PdPtSi2 (P21/m), -1% uniaxial strain along [010]
functional: DFT-PBEsol
atomic volume: 14.7 Å³ per atom

TiWO5 (Pm, No. 6)
functional: DFT-r2SCAN
calculated energy gap: 1.68 eV

Sr3CuFe2O6 (P4/mmm, No. 123), -1.6% biaxial strain in the (001) plane
functional: DFT-PBEsol
εzz (z normal to the (001) plane): 1.597 %

MnSiO3 (C2/c, No. 15)
functional: PBE+U
maximum local spin moment: 4.640 Bohr magnetons